{"compound": "ordered Hf0.25Zr0.5Ti0.25O2", "space_group": "#6", "system": "under biaxial strain of -1.5% in the (001) plane", "method": "PBEsol", "lattice constant a [Å]": 6.255, "lattice constant b [Å]": 3.884, "lattice constant c [Å]": 9.688, "density [g/cm³]": 3.788, "mean distance to the nearest neighbour [Å]": 1.925, "shortest distance from Ti to its first shell of neighbours [Å]": 1.801}
{"compound": "V3Mn3Sn2", "space_group": "#187", "system": "under biaxial strain of -0.8% in the (0001) plane", "method": "PBEsol", "lattice constant a [Å]": 5.452, "lattice constant c [Å]": 4.338, "density [g/cm³]": 8.255, "mean distance to the nearest neighbour [Å]": 2.527, "shortest distance from V to its first shell of neighbours [Å]": 2.434, "longest distance from V to its first shell of neighbours [Å]": 3.017}
{"compound": "HfZrTaSe6", "system": "sheet", "method": "PBE", "lattice constant a [Å]": 6.368, "mean distance to the nearest neighbour [Å]": 2.639, "height between the outermost atoms [Å]": 3.229}
{"compound": "ordered Hf0.5Ti0.5Si", "space_group": "#31", "method": "PBE", "lattice constant a [Å]": 3.716, "lattice constant b [Å]": 6.715, "lattice constant c [Å]": 5.144, "density [g/cm³]": 7.311, "mean distance to the nearest neighbour [Å]": 2.534, "shortest distance from Ti to its first shell of neighbours [Å]": 2.584}
{"compound": "GeSi3C3Sn", "space_group": "#156", "system": "P = 12 GPa", "method": "r2SCAN", "lattice constant a [Å]": 3.280, "lattice constant c [Å]": 11.22, "density [g/cm³]": 4.950, "mean distance to the nearest neighbour [Å]": 1.947, "shortest distance from C to its first shell of neighbours [Å]": 1.820, "longest distance from C to its first shell of neighbours [Å]": 2.178}
{"compound": "GdPbBi", "space_group": "I41/amd", "method": "PBE+U", "lattice constant a [Å]": 4.677, "lattice constant c [Å]": 33.19}
{"compound": "SnSi6Ge7", "space_group": "#160", "method": "PBEsol", "lattice constant a [Å]": 3.966, "lattice constant c [Å]": 68.32, "density [g/cm³]": 4.258, "mean distance to the nearest neighbour [Å]": 2.409, "shortest distance from Ge to its first shell of neighbours [Å]": 2.376, "longest distance from Ge to its first shell of neighbours [Å]": 2.632}
{"compound": "Ta2TiMoS8", "space_group": "#25", "system": "under biaxial strain of +0.5% in the (010) plane", "method": "r2SCAN+D3(BJ)", "lattice constant a [Å]": 3.288, "lattice constant b [Å]": 12.16, "lattice constant c [Å]": 5.758, "density [g/cm³]": 5.497, "mean distance to the nearest neighbour [Å]": 2.439, "shortest distance from Ta to its first shell of neighbours [Å]": 2.454}